ordered In₀.₅Ga₀.₅S₀.₂₅Se₀.₇₅ (P3m1), -3% biaxial strain parallel to (0001) by MACE-MPA-0+D3(BJ) (machine-learned potential) -> E(ε) − E(0) 15.79 meV/atom, mean in-plane stress (negative in compression) -3.262 GPa
ordered Hf₀.₇₅Ti₀.₂₅O₂ (P4/mmm), pressurized to 20 GPa by GGA-PBE -> volume strain ε_V -6.677 %